Task: estimate the LC-ωPBE-D3(BJ)/SMD//B3LYP-D4 result for Si-Si bond cleavage in SiH(SiH₃)(OH)-SiH₃ (a cluster model of silicon) by HF₂⁻ in aqueous solution (1 M etchant, 3 more waters treated explicitly, associative channel) (remark: this method missed its lab check).
Answer: Gibbs free energy change from the separated reactants to the product complex at 25 °C -86.6 kJ/mol

Task: estimate the PBEsol + Boltzmann transport result for MgRu₂Sc₃ (P4/mmm) (remark: the same calculation in r2SCAN missed its lab check).
Answer: electron-phonon resistivity at 373 K along [100] 17.3 μΩ cm, c-axis phonon-limited resistivity at 373 K 13.4 μΩ cm and ρ_ph,avg at 373 K (average over directions) 15.8 μΩ cm

Q: What does r2SCAN meta-GGA give for a Ga atom (bonded to 4 O; 3.72 Å from the defect) at interstitial H (charge -1; as a hydroxyl; nearest metals In at 2.7 Å, In at 2.8 Å, In at 2.8 Å, Ga at 2.8 Å and Ga at 2.9 Å) in low-density non-crystalline InGaZnO₄ (mass density 4.75 g/cm³) (remark: not checked against measurements; a learned potential made the glass; it may ionize in a larger cell; metals trap two of the electrons, and in HSE06 such forms are almost never as stable as charge +1; includes a lasting rearrangement of the glass; without the cell's charged background, about 0.2 eV higher per unit of positive charge; with the core hole its sign may differ)?
A: The initial-state Ga 1s binding energy relative to the average for gallium in the defect-free film is -0.29 eV and the initial-state Ga 1s core-level binding energy shift relative to the same atom in the defect-free structure is 0.19 eV.

Q: What does HSE06 hybrid DFT give for Cl on P's site in zinc-blende AlP (F-43m) (remark: may be too deep; a less sure level)?
A: The (+2/+1) CTL above the VBM is 1.79 eV, the (+2/+1) CTL below the CBM is 0.49 eV, the (+1/0) CTL above the VBM is 2.14 eV and the donor ionization energy (+1/0) is 0.14 eV.

Task: estimate the HSE06 hybrid DFT result for a Si atom (bonded to 2 O at 1.65 to 1.66 Å and 2 Si at 2.32 to 2.35 Å; 0.7 Å from the defect's centre; 0.9 Å into the Si from the interface) at a regular Si-Si bond with added H (charge -1; 0.5 Å into the Si from the interface) in a stack of structural model 3 of SiO₂ on (001)-oriented Si (remark: one small model of the interface; the passivant doesn't stay bonded at the defect; the named bond stays whole, and another breaks).
Answer: ground-state intrinsic atomic orbital charge q_IAO of Si 1.02 e

Q: What does transition-state theory on r²SCAN+rVV10 give for the reaction Si-O + H2O → Si-OH + H-O of one molecule with one Si-O bond in amorphous SiOₓ with x = 1.5 (modelled as Si44O66) (at one 1.64 Å bond picked for a low transition state, with the attacked Si bonded to 3 O and 1 Si, and the leaving O to 2 Si at an angle of 141° to the bond) (remark: not checked against measurements; the glass is a bond-switching model; no tunnelling or back reaction)?
A: The log10 prefactor (s⁻¹, incl. ZPE term, 25 °C) is 13.3, the decadic logarithm of the rate coefficient in s⁻¹ for a molecule in the site neighbouring the bond at 400 °C is 5.7, the base-10 logarithm of the per-bond reaction rate in s⁻¹ under equilibrium with the gas phase (p = 1 bar, T = 400 °C) is 1.8, the log10 prefactor (s⁻¹, incl. ZPE term, 400 °C) is 12.3, the decadic logarithm of the rate coefficient in s⁻¹ for a molecule in the site neighbouring the bond at 900 °C is 8.2 and the base-10 logarithm of the per-bond reaction rate in s⁻¹ under equilibrium with the gas phase (p = 1 bar, T = 900 °C) is 3.3.

Task: estimate the RPBE result for the Σ3 (112)[11̄0] symmetric tilt CSL boundary in CsCl-type NiAl with Ni substituted by P (areal solute density 1/0.80 nm⁻²) (remark: not checked against measurements).
Answer: min E_seg vs. substitutional solute in bulk NiAl (E_seg < 0: segregation favored) -0.69 eV

Task: estimate the HSE06-D3(BJ)//r²SCAN+rVV10 result for the etch step (*Si)2CCl2 + HCl(g) → (*Si)CHCl2 + *SiCl (HCl breaking the C-Si back bond; once the site has reacted with 1 Cl2; C in place of the reacting Si atom) on (100) silicon with a 2×1 dimer reconstruction and every dimer atom singly Cl-terminated (1.18 nm² supercell) (remark: includes the strain of a crowded layer; its k-points omit Γ, so the gap may be too wide).
Answer: computed E_gap (thin slab, incl. surface states, before reaction) 1.97 eV, pre-reaction highest occupied energy level of the slab with respect to vacuum -6.54 eV, lowest unoccupied level of the slab relative to the vacuum level before reaction -4.57 eV, computed thin-slab band gap including surface states at the transition state 1.74 eV and computed thin-slab energy gap with the products still on the surface, taking surface states into account 2.08 eV

Task: estimate the DFT (PBEsol) result for anti-site disordering in Al₂Lu (Fd3̄m) (long-range order parameter S = 0.76, with 1 fully ordered and 0 fully disordered).
Answer: crystallographic density D_x 6.49 g/cm³ and volumetric strain with respect to the ideal crystal with an equal number of sites (error bar of at least 0.5 percentage points) 3.0 %

Task: estimate the PBE0-D3(BJ)//ωB97X-D3(BJ) result for gaseous MoMeCl4⁻ (triplet, anion of: tetrachloro(methyl)molybdenum) (remark: the singlet is spin-contaminated, so the true gap is probably about twice this).
Answer: electronic energy of the singlet state with respect to the triplet state 0.37 eV

Task: estimate the ωB97M-V//ωB97X-D3(BJ) result for the gas-phase dissociation SiMe3Br⁺ → SiMe2Br⁺ + CH3 (remark: not checked against measurements).
Answer: D(0 K) 0.84 eV

Task: estimate the harmonic transition-state theory on optB88-vdW//rev-vdW-DF2 result for COOH_ads → CO₂_ads + H_ads on silicon-terminated CoSi₂(111) (remark: the same calculation in rev-vdW-DF2 missed its lab check on barriers).
Answer: lg(k_fwd/s⁻¹) at 200 °C 4.1, lg(k_fwd/s⁻¹) at 300 °C 5.7, lg(k_fwd/s⁻¹) at 400 °C 6.8 and log10(k_rev/s⁻¹) at 300 °C, per site at unit coverages 1.9

Q: What does HSE06 (relaxed in HSE06) give for substitutional F on the O site in amorphous Ga-Zn-O (Ga:Zn = 1:2) (Fermi level at the conduction band edge, reference states ½F₂ and ½O₂, oxygen site with original nearest neighbors Ga (1.92 Å) and Zn (1.96, 1.99, 2.09 Å)) (remark: a learned potential made the glass; not checked against measurements; one site in one model; includes a lasting rearrangement of the glass)?
A: The E^f (q = +1) is -0.63 eV.

Q: What does B2GP-PLYP-D3(BJ)//ωB97X-D3(BJ) give for the gas-phase dissociation CF3CF2CH3 → C2F5 + CH3 (parent molecule: 1,1,1,2,2-pentafluoropropane) (remark: not checked against measurements)?
A: The dissociation energy at 0 K is 4.14 eV.

Q: What does PBE0-D3(BJ) give for the gas-phase reaction Mo(PF3)5 → Mo(PF3)4 + PF3 (remark: this method missed its lab check)?
A: The bond-breaking enthalpy at 298 K is 169.7 kJ/mol and the ΔrS(298 K, 1 bar) is 160 J/(mol K).

Q: What does ωB97M-V/SMD//B3LYP-D4 give for the fifth transition state in the aqueous cleavage of the Si-N bond of SiF3-NHSiH3 (a cluster model of silicon nitride) by NH2OH (by its O) (3 further explicit waters, etchant at 1 mol/L, associative path; at this point: H transfer)?
A: The Wiberg bond order between the central Si and the leaving N is 0.42, the intrinsic atomic orbital partial charge on the central silicon atom is 1.93 e and the intrinsic atomic orbital (IAO) charge of the departing nitrogen is -0.94 e.

Q: What does harmonic transition-state theory on optB88-vdW//rev-vdW-DF2 give for the reaction CH2NH* → CHNH* + H* on Cu(111) (remark: the same calculation in rev-vdW-DF2 missed its lab check on barriers)?
A: The lg(k_fwd/s⁻¹) at 200 °C is 0.6, the lg(k_fwd/s⁻¹) at 300 °C is 2.6, the lg(k_fwd/s⁻¹) at 400 °C is 4.0, the log10(k_rev/s⁻¹) at 300 °C, per site at unit coverages is 7.1 and the log₁₀ of the surface reaction probability per collision from the gas phase at 300 °C is -7.3.

Q: What does PBE0-D3(BJ) give for the gas-phase reaction ZnCl(NHMe) → ZnHCl + HN=CH2 (remark: not checked against measurements)?
A: The heat of reaction at 298 K (ΔH, negative if exothermic) is 114.8 kJ/mol and the ΔrS(298 K, 1 bar) is 132 J/(mol K).

Q: What does DFT (PBEsol) give for the band of the bend of OH bonded to Si (the highest in wavenumber of 4 such; one mode per cell) at the reacting site before the step O-H* + HfCl4 → O-HfCl3* + HCl on amorphous SiO2 with 4.1 OH per nm² (1.5 nm² cell) (remark: not checked against measurements; one small patch, and a learned potential made the glass)?
A: The I_IR per cell (E ⊥ surface) is 20 km/mol.

Task: estimate the B2GP-PLYP-D3(BJ)//ωB97X-D3(BJ) result for the gas-phase dissociative ionization e⁻ + HfMeCl3 → HfMeCl2 + Cl⁺ + 2 e⁻ (remark: not checked against measurements).
Answer: 0 K thermochemical threshold energy 18.34 eV

Q: What does transition-state theory on rev-vdW-DF2 on r²SCAN+rVV10 geometries give for one He atom in fluorosilicate glass (SiOF) with 7% F (modelled as Si36F8O68) (remark: not checked against measurements; the glass is a bond-switching model; uncertain by an order of magnitude or more; a real film may be far more permeable)?
A: The log10 of the permeation coefficient in mol/(m·s·Pa) (low-pressure limit, 25 °C, median of 5 cells) is -16.0, the log10 of the permeation coefficient in mol/(m·s·Pa) (low-pressure limit, 200 °C, median of 5 cells) is -14.9, the log10 of the permeation coefficient in mol/(m·s·Pa) (low-pressure limit, 400 °C, median of 5 cells) is -14.3 and the log10 of the permeation coefficient in mol/(m·s·Pa) (low-pressure limit, 900 °C, median of 5 cells) is -13.6.

Task: estimate the CCSD(T)//ωB97X-D3(BJ) result for gaseous AlCl3(PH3) (name: trichloro(phosphine)aluminium) (remark: not checked against measurements).
Answer: vertical ionization energy 11.19 eV, adiabatic electron affinity 0.65 eV and anion vertical electron detachment energy (VEDE) 1.97 eV

Q: What does ωB97M-V//PBE0-D3(BJ) give for the gas-phase reaction Nb(OiPr)5 → NbH(OiPr)4 + Me2CO (remark: not checked against measurements; the saddle lies below the separated products)?
A: The enthalpy of activation at 298 K (one step) is 146.3 kJ/mol, the single-step Gibbs free energy barrier at 298 K and 1 bar is 151 kJ/mol, the single-step Gibbs free energy barrier at 500 K and 1 bar is 154 kJ/mol and the single-step Gibbs free energy barrier at 700 K and 1 bar is 155 kJ/mol.

Q: What does HSE06-D3(BJ)//r²SCAN+rVV10 give for the reaction BH3(g) → BH2* + H* (dissociative adsorption) at the two atoms of one dimer (bare Ge and bare Ge) on clean Ge(001)-2x1 with its in-plane lattice constant changed by −1.5% (surface cell area 2.48 nm²) (remark: not checked against measurements)?
A: The binding energy before reaction (negative if bound) is -1.43 eV.